1. ordered Mg$_{0.25}$Zn$_{0.75}$O (space group P3m1), (11$\bar{2}$0) surface, 6.5 Å film: PBEsol ionization potential 5.92 eV
2. Sb$_{4}$Ga$_{2}$Se$_{6}$Te$_{3}$ (space group Cm), ultrathin sheet, 1 layer: PBE+D3 (remark: doubtful) ionization potential 4.73 eV
3. wurtzite cadmium(II) telluride (space group P6$_{3}$mc), (11$\bar{2}$0) surface, 9.2 Å film: LDA ionization potential 5.62 eV [observed: CdTe (F-43m): ionisation energy 5.78 eV]
4. HfSSe (space group C2/m), ultrathin sheet, 2 layers: LDA ionization potential 5.94 eV
5. BiSbS$_{2}$I$_{2}$ (space group Pmn2$_{1}$), ultrathin sheet, 2 layers: PBE+D4 ionization potential 5.54 eV
6. 3R-molybdenum(IV) selenide, ultrathin sheet, 2 layers: vdW-DF-C09 (remark: doubtful) ionization potential 5.29 eV
7. chromic bromide (space group R$\bar{3}$), ultrathin sheet, 2 layers: LDA ionization potential 5.91 eV
8. zinc-blende AlAs (space group F-43m), (110) surface, 16.2 Å film: PBE ionization potential 5.32 eV [observed: AlAs (F-43m): ionisation energy 6 eV]
9. In$_{2}$GaAl$_{3}$P$_{3}$As$_{3}$ (space group Cm), (010) surface, 18.2 Å film: PBEsol+D3(BJ) ionization potential 5.25 eV
10. t-zirconium(IV) oxide, (100) surface, 7.2 Å film: HSE06@PBE ionization potential 7.04 eV
11. LiCuH$_{2}$ (space group I$\bar{4}$2d), (110) surface, 9.0 Å film: PBE ionization potential 4.22 eV
12. strontiofluorite (strontium difluoride), (110) surface, 8.2 Å film: r2SCAN ionization potential 6.92 eV [observed: SrF2 (Fm-3m): ionisation energy 10.96 eV (printed as work function, Fermi energy plus half the gap)]
13. Cd2ZnS2Se (space group Imm2), (100) surface, 6.1 Å film: HSE06 ionization potential 6.45 eV
14. gallium monosulfide, ultrathin sheet, under +1.2% of biaxial strain in its plane: AM05 ionization potential 5.93 eV
15. BiSb5Te9 (space group Cm), sheet, 1 layer: PBE+D3(BJ) ionization potential 4.97 eV
16. Ga2SeS, sheet: PBE (remark: doubtful) ionization potential 5.97 eV